{"compound": "AlN(0001) with a 3:4 ratio of adsorbed F to top-layer Al", "system": "surface Al atom (bonded to F and 3 N; 1.7 Å below the adsorbate-free surface's top heavy atom; one of 2 alike) beside intact adsorbed ZrCl4, surface concentration Γ = 1.00 nm⁻²", "method": "r2SCAN ΔSCF on r2SCAN+rVV10 geometries", "remark": "its lab check passed, but had no case like this; the slab has an unscreened polarization field; the slab's own field lowers the top's lines by roughly 0.55 eV against the substrate's; a bond of the surface opens", "EB(Al 2p3/2) − EB(substrate Al 2p3/2) [eV]": -0.31, "Al 2p3/2 initial-state shift vs. the substrate line [eV]": -0.70}
{"compound": "bare α-Al2O3(0001)", "system": "surface Al atom (bonded to 4 O, and to Cl of the adsorbate; 0.8 Å above the adsorbate-free surface's top heavy atom) beside reacted WOCl4 (split into Cl2OW (on Al and O) and 2 × Cl (on Al)), coverage 0.73 per nm²", "method": "HSE06 ΔSCF on r2SCAN+rVV10 geometries", "remark": "its lab check passed, but had no case like this; other products may be lower", "EB(Al 2p3/2) − EB(substrate Al 2p3/2) [eV]": 0.13}